compound & space group & system & theory & remark & result \\
\hline
Mo & - & Ta–vacancy pair (V$_{\mathrm{Mo}}$–Ta$_{\mathrm{Mo}}$), lowest-energy structure on the migration pathway & r²SCAN & a rival form or path lies close; the same calculation in PBEsol missed its lab check & V$_{rel}$ -3.5 Å3 \\
amorphous InGaZnO4 of low density (5.24 g/cm³) & - & O atom (bonded to 2 Ga and 1 Zn at 1.84 to 1.98 Å), defect-free, quenched sample 3 & r²SCAN & such values missed their lab check; a learned potential made the glass & ¹⁷O quadrupolar coupling constant C_Q 5.18 MHz; electric-field-gradient (EFG) asymmetry η 0.29 \\
RuSi & Pm$\bar{3}$m, #221 & freestanding 0.41-nm-thick (110)-oriented thin film, 2 ML, T = 300 K, I ∥ [1$\bar{1}$0] & r²SCAN & not checked against measurements & width-normalised Sharvin conductance G$_{Sh}$/W 5.40 G₀/nm; ballistic conductance per unit cross-sectional area 1.01 ×10¹⁵ S/m²; (G$_{bal}$/A)/(G$_{bal}$/A)_bulk 2.36; conductivity normalised by its bulk value at the same constant τ 1.21 \\
MoCl$_{4}$ + (CH$_{3}$)$_{3}$CNH$_{2}$ → Mo((CH$_{3}$)$_{3}$CNH)Cl$_{3}$ + HCl (protonolysis, gas phase) & - & - & r²SCAN-D4//ωB97X-D3(BJ) & the same calculation in ωB97M-V missed its lab check on activation energies & ΔH‡(298 K) relative to separated reactants on the triplet surface 27.3 kJ/mol \\
α-cristobalite SiO2(101) with 4.9 single silanols per nm² & - & Hf atom (bonded to 4 O, and to O of the surface) of intact adsorbed Hf(OiPr)4, coverage 0.61 per nm² & r²SCAN ΔSCF on r²SCAN+rVV10 geometries & its lab check passed, but had no case like this; its calibration, in a metal, may not carry over; at best metastable, as a reacted form is lower; less sure for a transition metal in a compound & Hf 4f7/2 binding energy (referenced to the vacuum level of the adsorbate-free surface, calibrated to one measured line) 21.31 eV \\
LaIr$_{3}$ & R$\bar{3}$m, #166 & after r2SCAN structural relaxation & HSE06 + Boltzmann transport with a constant mean free path & not checked against measurements & transverse Lorentz-force magnetoresistance Δρ/ρ (mean over three axes, B × MFP = 100 T nm) 3.7 %; transverse Lorentz-force magnetoresistance Δρ/ρ (mean over three axes, B × MFP = 1000 T nm) 74 %; orbital magnetoresistance with field parallel to current (average of three axes, B times mean free path = 100 T nm) 1.8 %; orbital magnetoresistance with field parallel to current (average of three axes, B times mean free path = 1000 T nm) 29 % \\
ZnO & - & vacancy–S defect pair (V$_{\mathrm{Zn}}$–S$_{\mathrm{O}}$), charge -2, atom: O with 3 Zn at 1.88 to 1.89 Å, 2.3 Å from the defect & HSE06 ΔSCF on r²SCAN geometries & such values missed their lab check & O 1s core-level shift relative to the perfect crystal -1.94 eV \\
LiNbO$_{3}$ & R3c, #161 & LiNbO$_{3}$-type, equibiaxial tensile strain in the (0001) plane, relaxed along the plane normal & r²SCAN & not checked against measurements; approximate; only a few wavevectors were tested & elastic-instability-limited theoretical strength (true stress) 9.30 GPa; equibiaxial engineering strain at the onset of instability 5.5 % \\
initially clean Ru(0001) with 11.9 Cl atoms added per nm² & - & recoil ejection of Cl from the surface, T = 0 K, cell area A = 0.76 nm², E$_{recoil}$ = 2.976 eV, outward and ⊥ surface, outermost Cl bound to 1 surface Ru, single trajectory & r²SCAN molecular dynamics & - & peak retarding force on the recoiling chlorine atom 1.51 eV/Å; height of the Cl atom above its initial position when the force peaks 0.56 angstrom; trajectory angle to the surface normal upon detachment of the chlorine 1 degrees; lateral KE of the ejected Cl as it comes clear 0.00 eV; total kinetic energy of the slab atoms at the moment the Cl comes clear 0.08 eV; max. displacement in the slab as the Cl gets clear 0.11 angstrom \\
GaN & - & Rh interstitial defect (Rh$_{\mathrm{i}}$), spin magnetic moments of 1 and 0 μB in charge states 0 and -1, respectively, metastable in charge state 0 & DD-r²SCAN & such barriers missed their lab check, and real ones can be far lower & ΔE$_{b}$ for electron capture, q = 0 (classical, from potential energy curves along the configuration coordinate) 0.06 eV; Marcus activation energy for electron capture by the defect in charge state 0 0.05 eV; nonradiative hole capture barrier in the Marcus approximation, charge state -1 before capture 2.09 eV \\
PtSe$_{2}$/Ga$_{2}$Se$_{3}$ heterobilayer with polar α-In$_{2}$Se$_{3}$-type Ga$_{2}$Se$_{3}$ & - & 1x1 on 1x1, misfit strain in the polar layer, difference between its polarization states, P toward PtSe$_{2}$ minus P away & HSE06-D3(BJ) on r²SCAN+rVV10 geometries & not checked against measurements & (E$_{final}$ − E$_{initial}$)/A 2.09 meV/Å²; change in electrostatic potential difference (top vacuum minus bottom vacuum) 2.708 V \\
indium-doped wurtzite AlN (16.7% of cation sites) & - & (0001) layer biaxially strained by -1%, one Al$_{40}$In$_{8}$N$_{48}$ quasirandom cell, no configurational averaging & r²SCAN+rVV10 & this method missed its lab check & electromechanical coupling factor kt² 4.2 % \\
Mg2Ni3P & R-3m & r2SCAN structure & r²SCAN + Boltzmann transport with a constant mean free path & not checked against measurements & transverse Lorentz-force magnetoresistance Δρ/ρ (mean over three axes, B × MFP = 100 T nm) 1.3 %; transverse Lorentz-force magnetoresistance Δρ/ρ (mean over three axes, B × MFP = 1000 T nm) 40 %; orbital magnetoresistance with field parallel to current (average of three axes, B times mean free path = 100 T nm) 0.91 %; orbital magnetoresistance with field parallel to current (average of three axes, B times mean free path = 1000 T nm) 24 % \\
Si(100)-(2×1), with one F on each dimer atom & - & etch step F2(g) → F (on a further Si) + F (on the site's neighbour Si and the site's own Sn), with the surface's Si-Sn (the named bond) parted (the first reaction of F2 near the Sn-Si back bond of (*Si)2SnF2; once the site has reacted with 1 F2; Sn in place of the reacting Si atom), 1.18 nm² cell & r²SCAN+rVV10 & - & ZPE correction to the reactant adsorption energy 0.02 eV; ZPE correction to the reaction energy (separated reactants → product) 0.05 eV \\
amorphous Ga-Zn oxide (Ga:Zn = 1:1) & - & Ga atom (bonded to 4 O at 1.82 to 1.89 Å) (the 3rd highest in coupling of 3 such), defect-free, quenched sample 1 & r²SCAN & such values missed their lab check; a learned potential made the glass & ⁷¹Ga quadrupolar coupling constant C_Q -17.3 MHz; electric-field-gradient (EFG) asymmetry η 0.77 \\
Fe & Im$\bar{3}$m, #229 & under uniaxial tension along [111], all other stress components relaxed & PBEsol & - & lateral strain normal to both the tensile axis and [1$\bar{1}$0] at 1% elongation -0.3 %; lateral strain normal to both the tensile axis and [1$\bar{1}$0] at 2.5% elongation -0.6 %; lateral strain normal to both the tensile axis and [1$\bar{1}$0] at 5% elongation -1.2 %; lateral strain normal to both the tensile axis and [1$\bar{1}$0] at 7.5% elongation -1.8 %; lateral strain normal to both the tensile axis and [1$\bar{1}$0] at 10% elongation -2.3 %; lateral strain normal to both the tensile axis and [1$\bar{1}$0] at 12.5% elongation -2.8 % \\